Computed values

- CaPt2O4 in #131, neutral Pt vacancy defect, 28-atom cell: r2SCAN average outward relaxation of the first-neighbor shell around the defect 0.003 Å, maximum host-atom displacement 0.234 Å